Simulation summary

Sr₂SiGeS₆ (Fm3̄m, No. 225) was studied in LDA (remark: doubtful: it includes the strain energy of another functional's geometry), where its mixing enthalpy with respect to Pm3̄m SrSiS₃ and Pm3̄m SrGeS₃ equals -11.72 meV atom⁻¹.